{"formula": "IrRu", "sg": "P-6m2, #187", "case": "under biaxial strain of -2% in the (0001) plane", "xc": "rev-vdW-DF2", "average DOS within approximately ±0.2 eV of the Fermi level [states/eV per atom]": 0.912, "average v_F [10⁵ m/s]": 5.627, "ΔE vs. the undeformed cell [meV atom⁻¹]": 27.80, "mean biaxial stress (tension positive) [GPa]": -16.61}